We ran GGA-PBEsol on the (100) surface of PtPdSi2 (Pmn21) (7.1 Å film) and found that its work function Φ is 4.89 eV.

When a film with its surfaces parallel to the (110) planes of IrV (about 8 Å thick) is calculated with r²SCAN, the work function Φ is 4.87 eV.

When the (101) surface of Th2Al (I4/mcm) (13.5 Å film) is calculated with r²SCAN, the work function Φ is 3.14 eV.

We ran GGA-PBE on a (11-20)-oriented surface of WC-type MoN (P-6m2) (5.7 Å film) and found that its work function Φ is 4.36 eV. Experiment gives MoN (phase not stated) a work function of 5.33 eV (capacitor top electrode material).

When a neutral Sb-on-S antisite (SbS) (next to 2 Bi and 1 Sb) in a sheet of BiSb3S3Te3 (20-atom cell) is calculated with GGA-PBE (remark: doubtful), the work function Φ is 5.03 eV.

We ran GGA-PBE on a (10-10)-oriented surface of palladosilicide (Pd2Si) (5.7 Å film) and found that its work function Φ is 4.68 eV. As measured, Pd2Si (P-62m) has a work function of 5.1 eV (approximate mid-value of reported values).

When a (100)-oriented surface of TiMoC (I-4m2) (6.3 Å film) is calculated with r²SCAN, the work function Φ is 3.96 eV.

We ran DFT-LDA on the (11-20) surface of Au2AgSn (P-6m2) (8.3 Å film) and found that its work function Φ is 4.63 eV.

When a film with its surfaces parallel to the (0001) planes of ordered In0.25Al0.75 (about 8 Å thick) is calculated with MS2, the work function Φ is 3.95 eV.

When the (100) surface of MoCoNiCu (I-4m2) (5.4 Å film) is calculated with GGA-PBE, the work function Φ is 4.65 eV.

We ran DFT-LDA on a sheet of SbGaSe2Te (Cm) (1 layer) (remark: doubtful) and found that its work function Φ is 5.27 eV.

We ran GGA-PBE on a film with its surfaces parallel to the (10-10) planes of Fe2Ni (about 10 Å thick ({211} on the underlying cubic axes), with Ru for the outermost Fe) and found that its work function Φ is 4.62 eV.

We ran GGA-PBEsol on a (110)-oriented surface of L21 NbNi2Al (8.4 Å film) and found that its work function Φ is 4.36 eV.

When a (10-11)-oriented surface of LaAu2 (P6/mmm) (13.5 Å film) is calculated with GGA-PBEsol, the work function Φ is 3.36 eV.

We ran revPBE+D3(BJ) on a (110)-oriented surface of LiAg2Cd (Fm-3m) (7.0 Å film) and found that its work function Φ is 3.80 eV.

When a (110) film of BN (about 9 Å thick, with Ga for the outermost B) is calculated with DFT-LDA, the work function Φ is 3.40 eV.